Calculated properties

Q: What does r²SCAN+rVV10 give for a free-standing ZrO2 slab (parent phase: monoclinic P21/c, orientation: (110), cation layers: 8) (1×2 cell, bare) (remark: not checked against measurements)?
A: The surface stress along the cell's 5.29 Å edge (positive if tensile) is -2.70 N/m, the surface stress perpendicular to the cell's 5.29 Å edge (positive if tensile) is 1.63 N/m and the magnitude of the shear surface stress along the cell's 5.29 Å edge is 0.21 N/m.